Simulation summary

formula & space group & system & functional & remark & result \\
\hline
beta-Ga$_{2}$O$_{3}$ & C2/m & Nb$_\text{Ga}$ defect, octahedral Ga site, charge state +1, 1 unpaired electron, no phonon–free-carrier scattering, 1×10²⁰ cm⁻³ & PBEsol (partly with r2SCAN force constants) + T-matrix and Boltzmann transport & the same calculation in r2SCAN missed its lab check on dopants that give free carriers; the defect's scattering is probably a little low; leaves out scattering by the defect's spin or reorientation & mean phonon-defect scattering rate from the force-constant change alone (1.5 THz) 0.60 ns⁻¹; mean phonon-defect scattering rate from the force-constant change alone (2 THz) 3.8 ns⁻¹; mean phonon-defect scattering rate from the force-constant change alone (3 THz) 42 ns⁻¹; mean phonon-defect scattering rate from the force-constant change alone (4 THz) 38 ns⁻¹; mean phonon-defect scattering rate from the force-constant change alone (6 THz) 31 ns⁻¹ \\
GaInZnO$_{4}$ & R3m & Pt$_\text{Zn}$ defect, ordered model, q = +2, spin moment 2 μ$_{B}$, without phonon-carrier scattering, n$_{def}$ = 1×10²⁰ cm⁻³ & r2SCAN + T-matrix and Boltzmann transport & this method missed its lab check on dopants that give free carriers; the defect's scattering is probably a little low; leaves out scattering by the defect's spin or reorientation; the real, disordered material conducts heat much less well & mean phonon-defect scattering rate from the force-constant change alone (0.5 THz) 0.29 ns⁻¹; mean phonon-defect scattering rate from the force-constant change alone (1 THz) 9.8 ns⁻¹; mean phonon-defect scattering rate from the force-constant change alone (1.5 THz) 280 ns⁻¹ \\
4H-SiC & P63mc & Ta on C's site, 4H polytype, quasi-cubic (k) C site, charge +2, 1 unpaired electron, Ta relaxed off the site, no free-carrier scattering, 1e20 defects/cm³ & PBEsol (partly with r2SCAN force constants) + T-matrix and Boltzmann transport & the same calculation in r2SCAN missed its lab check on dopants that give free carriers; the defect's scattering is probably a little low; leaves out scattering by the defect's spin or reorientation; from a small supercell, whose images affect the defect strongly & mean phonon-defect scattering rate from the force-constant change alone (2 THz) 0.69 ns⁻¹; mean phonon-defect scattering rate from the force-constant change alone (3 THz) 4.1 ns⁻¹; mean phonon-defect scattering rate from the force-constant change alone (4 THz) 20 ns⁻¹; mean phonon-defect scattering rate from the force-constant change alone (6 THz) 190 ns⁻¹; mean phonon-defect scattering rate from the force-constant change alone (8 THz) 190 ns⁻¹; mean phonon-defect scattering rate from the force-constant change alone (12 THz) 220 ns⁻¹ \\